First-principles data

dimerized Si(100)-(2×1) slab with one Si–NH₂ and one Si–H bond per dimer (all Si–NH₂ on the same side of the row), band of the antisymmetric Hf-N stretch of N bonded to two C and Hf (mixed with the rock of CH3 bonded to C; rock of CH3 bonded to N; one mode per cell) at the reacting site after the step N-H* + Hf(NEtMe)4 → N-Hf(NEtMe)3* + HNEtMe, 1.2 nm² cell by PBEsol (remark: not checked against measurements; the product may have lower forms; rough, from few k-points) → in-plane infrared intensity Ix + Iy per cell 96 km/mol
amorphous SiO₂ surface carrying 4.1 × 10¹⁴ OH/cm², band of the rock of CH2 bonded to C and N (the lower in wavenumber of 2 such; 2 modes per cell) at the reacting site after the step O-H* + SiMe3(NC4H8) → O-SiMe2(NC4H8)* + CH4, 1.5 nm² cell by rev-vdW-DF2 (remark: not checked against measurements; one small patch, and a learned potential made the glass; the product may have lower forms) → infrared intensity I⊥ (per cell, field perpendicular to the surface plane) 0.6 km/mol
NH₂/NH-terminated β-Si₃N₄(0001) (6.0 NH₂ nm⁻², 6.0 NH nm⁻²), band of the symmetric C-H stretch of CH2 bonded to C and N (mixed with the C-H stretch of CH3 bonded to N; one mode per cell) at the reacting site after the step N-Hf(NH2)(NEtMe)2* + NH3 → N-Hf(NH2)2(NEtMe)* + HNEtMe (earlier: Hf(NEtMe)4 binds at N-H and loses NEtMe as HNEtMe, then NH3 replaces the grafted group's NEtMe with NH2, releasing HNEtMe), 1.5 nm² cell by r2SCAN+rVV10 (remark: not checked against measurements; the product may have lower forms) → infrared intensity I⊥ (per cell, field perpendicular to the surface plane) 27 km/mol
dimerized Ge(100)-(2×1) slab with one Ge–SH and one Ge–H bond per dimer (all Ge–SH on the same side of the row), band of the Ge-S stretch of SH bonded to Ge (3 modes per cell) at the reacting site before the step S-H* + Hf(NMe2)4 → S-Hf(NMe2)3* + HNMe2, 1.3 nm² cell by PBEsol (remark: not checked against measurements; rough, from few k-points) → in-plane infrared intensity Ix + Iy per cell 26 km/mol
amorphous Al₂O₃ surface carrying 7.2 × 10¹⁴ OH/cm², band of the Al-O stretch of OH bonded to Al (mixed with the bend of OH bonded to Al; the 2nd highest in wavenumber of 3 such; one mode per cell), 1.1 nm² cell by PBEsol (remark: not checked against measurements; one small patch, and a learned potential made the glass) → infrared intensity I⊥ (per cell, field perpendicular to the surface plane) 0.6 km/mol
uncovered (0001) face of ruthenium, band of the Ru-C stretch of CH2 bonded to C and Ru (mixed with the skeletal bend at CH bonded to two C, Pt and Ru; one mode per cell) at the reacting site after the step Pt(MeCp)Me3 → C9H15Pt* + H* (Pt(MeCp)Me3 dissociates at a C-H bond of the ring's methyl), 1.0 nm² cell by rev-vdW-DF2 (remark: not checked against measurements; the product may have lower forms) → infrared intensity I⊥ (per cell, field perpendicular to the surface plane) 16 km/mol
HfO₂(1̄11) (monoclinic, hydroxylated, terminal OH 2.3/nm², bridging OH 2.3/nm²), band of the bend of OH bonded to two Hf (the 3rd highest in wavenumber of 7 such; 2 modes per cell) at the reacting site before the step O-H* + O-Hf(OH)3* → (O)2Hf(OH)2* + H2O (earlier: HfCl4 binds at O-H and loses Cl as HCl, then H2O replaces the grafted group's Cl with OH, releasing HCl (three times)), 1.3 nm² cell by r2SCAN+rVV10 (remark: not checked against measurements) → infrared intensity I⊥ (per cell, field perpendicular to the surface plane) 92 km/mol